| Crystal | Space group | Case | Theory | Remark | Result |
|---|---|---|---|---|---|
| m-hafnium dioxide | - | interstitial Mo atom (Mo_i), charge +2, spin 1, about Ci symmetry, nucleus: Hf with 7 O at 2.05 to 2.30 Å and 1 Mo at 2.56 Å, 2.56 Å from the atom with the most spin, mean of 2 alike | DFT-HSE06 | the ground state is unsure | net spin within the atom's Voronoi cell -0.014 electrons; d-projected spin magnetization within the atom's PAW sphere -0.017 electrons |
| diamond cubic Si | Fd-3m | Pt on Si's site, charge +1, spin 1/2, about C3v symmetry, nucleus: Si with 3 Si at 2.35 to 2.38 Å and 1 Pt at 2.36 Å, 3.93 Å from the atom with the most spin, mean of 3 alike | r2SCAN on HSE06 geometries | - | net spin within the atom's Voronoi cell 0.045 electrons |
| 4H-carborundum | - | interstitial H atom adjacent to a Cl atom occupying a C lattice site (H_i–Cl_C), 4H polytype, charge +1, spin 1/2, on the quasi-cubic site of C, about C1 symmetry, nucleus: C with 4 Si at 1.86 to 1.89 Å, 4.36 Å from the atom with the most spin | r2SCAN on HSE06 geometries | - | net spin within the atom's Voronoi cell 0.016 electrons |
| low quartz (silicon(IV) oxide) | - | Si vacancy defect adjacent to a P atom occupying a Si lattice site (VSi–PSi), charge 0, spin 1/2, about C1 symmetry, nucleus: Si with 4 O at 1.61 to 1.62 Å, 3.11 Å from the atom with the most spin | PBEsol on HSE06 geometries | - | net spin within the atom's Voronoi cell 0.000 electrons |
| β-trisilicon tetranitride | - | interstitial H atom adjacent to a N vacancy defect (H_i–Vac_N), charge -1, spin 1/2, on the N site with 3 Si at a mean 1.74 Å, about C1 symmetry, nucleus: Si with 4 N at 1.71 to 1.74 Å, 5.48 Å from the atom with the most spin | PBEsol on HSE06 geometries | this charge is never the stable one | net spin within the atom's Voronoi cell 0.012 electrons |